According to r2SCAN on r2SCAN+rVV10 geometries, one H2 molecule in Si3N4 in non-crystalline form (bottleneck geometry for a single cell: centre to nearest atom of the empty glass 1.87 Å, ring composition 5 Si and 5 N, shortest guest–glass separation H···N 1.94 Å) (remark: not checked against measurements; a learned potential made the glass; for the intact gas, which may also react with the glass) has an energy barrier for permeation from the gas phase to the highest saddle point on the most favourable path through the glass of 2.05 eV and an E_TS − E_min for diffusion (TS: highest point of the easiest path through the glass, min: lowest-energy site) of 1.93 eV.
According to PBEsol ΔSCF on r2SCAN+rVV10 geometries, a surface Si atom (bonded to 4 Ni and Si, and to C of the adsorbate; 0.1 Å above the adsorbate-free surface's top heavy atom) beside reacted CF2 (split into CF (on Ni and Si) and F (on Si)) on NiSi(010) (clean surface, Pnma indexing, b = shortest axis) (areal coverage of 0.89 per square nanometer) (remark: its lab check passed, but had no case like this; the thin slab distorts; the surface is metastable, as it has a lower form; other products may be lower) has a Si 2p3/2 core-level binding energy relative to E_F (calibrated against one experimental peak) of 99.41 eV and a XPS chemical shift of Si 2p3/2 from the substrate component of -0.35 eV.
According to r2SCAN, a free-standing (110) slab, 1.13 nm thick, of aluminum in Fm-3m, #225 (8 monolayers, 300 K, transport along [1-10]) (remark: not checked against measurements) has a G_ball/W of 19.3 G₀/nm, a conductance per unit cross-section in the ballistic limit of 1.32 ×10¹⁵ S/m², a ballistic G/A as a fraction of the bulk value of 0.964 and a bulk-normalized conductivity (CRTA, same τ as bulk) of 0.817.
According to PBE0-D3(BJ)//ωB97X-D3(BJ), the gas-phase dissociative electron attachment e⁻ + AlPhCl2 → AlCl2 + Ph⁻ (remark: not checked against measurements) has a 0 K thermochemical limit for the reaction of 2.95 eV.
At the r2SCAN+rVV10//rev-vdW-DF2 level, NH3(ads) on PhEt/Mo(110) (PhEt coverage 1.7 nm⁻²) (1.75 nm² cell, PhEt: ethylbenzene) (remark: the same calculation in rev-vdW-DF2 missed its lab check on clean surfaces; the search may have missed a lower arrangement of the layer) shows an E_ad (negative = bound) of -0.92 eV.
At the r2SCAN+rVV10 level, the band of the Si-H stretch of SiH bonded to Ge and two Si (one mode per cell) at the reacting site before the step SiH2Cl2(g) → SiH2Cl* + Cl* (at two bonded surface atoms (bare Ge and bare Ge)) on Si(110) covered with hydrogen except at the reacting site (lateral cell size 1.3 nm²) (remark: not checked against measurements; this method's intensities are noisy on Si and Ge, and weak ones by twofold or more) shows an out-of-plane IR intensity per cell of 4.8 km/mol.
At the ωB97M-V/SMD//B3LYP-D4 level, the aqueous cleavage of the Si-O bond of Si(OH)2-O in the ring Si(OH)2O(Si(OH)2O)3 (a cluster model of SiO2) by water (+3 explicit H2O, pure H2O, associative) (remark: this method missed its lab check) shows an E_el(INT3, adduct) − E_el(separated reactants) of 5.3 kJ/mol, an electronic energy of the fourth transition state (Si–O bond breaking) with respect to the isolated reactants of 5.5 kJ/mol and an E_el(product complex) − E_el(separated reactants) of -49.2 kJ/mol.
At the ωB97M-V/SMD//B3LYP-D4 with no outer waters level, [Pd(H2O)4]2+ in water (square-planar geometry, singlet state) shows an energy of the highest occupied molecular orbital of -11.048 eV, an orbital energy of the possibly diffuse LUMO of -1.159 eV, a ΔG_solv (implicit solvent) of -980.7 kJ/mol and a dipole moment relative to the centre of mass of 3.67 D.